Crystal	Theory	Shortest centre–ligand As–N bond length [Å]	Largest As-N separation between central As and a ligand N [Å]	Intrinsic atomic orbital partial charge on the central arsenic [e]	QTAIM charge on the central As [e]
gaseous As(NEt2)3	PBE0-D3(BJ)	1.845	1.868	0.89	1.49
gaseous As(NHMe)3	PBE0-D3(BJ)	1.842	1.857	0.92	1.48